Calculated properties

a learned potential, harmonic, on a structure that the potential relaxed and DFT didn't gives ZnAl3ZrN5 (R3m) a lowest zone-center optical phonon frequency (MLIP, imaginary shown as negative) of 49 cm^-1, an ω_max(Γ) (MLIP, no LO-TO splitting) of 906 cm^-1, a phonon ω_min over cell-doubling q (ML potential, < 0 if imaginary) of 29 cm^-1, a wavenumber of the largest imaginary mode from a machine-learned force field (written as negative, 0 if absent) of 0 cm^-1, a maximum phonon frequency (machine-learning potential) of 910 cm^-1 and a first moment of the normalised phonon DOS from a machine-learned potential of 456 cm^-1.
r2SCAN+rVV10 predicts that cubic Li3Bi (Fm-3m) has a ΔH_f of -0.62 eV atom⁻¹. In the lab, it shows a formation enthalpy of -224 kJ/mol (BiF3 type (D0_3), 298 K).
Boltzmann equation in PET-MAD (on a structure that the potential relaxed and DFT didn't) predicts that Na2CN2 (C2/m) (temperature: 300) has an average lattice thermal conductivity at room temperature from the Boltzmann transport equation with a machine-learned potential of 4.90 W/(m K), a MLIP-BTE lattice thermal conductivity κ_L in the best-conducting direction at room temperature of 5.90 W/(m K), a lattice thermal conductivity along the least conductive direction at room temperature (BTE, machine-learned potential) of 3.90 W/(m K), a ratio of maximum to minimum directional lattice thermal conductivity at room temperature from the Boltzmann transport equation with a machine learning interatomic potential of 1.53, an average lattice thermal conductivity without isotope scattering at room temperature from the Boltzmann transport equation with a machine-learned interatomic potential of 4.90 W/(m K) and a MLIP-BTE average phonon linewidth normalized by frequency at room temperature of 3.4 %.
r2SCAN with independent particles and r2SCAN's gap, at 589 nm gives In3OBr (R3m) (gap: own, wavelength: 589, thickness: 500) an optical constant n at 589 nm of 3.54 and an optical birefringence at 589 nm of 0.258.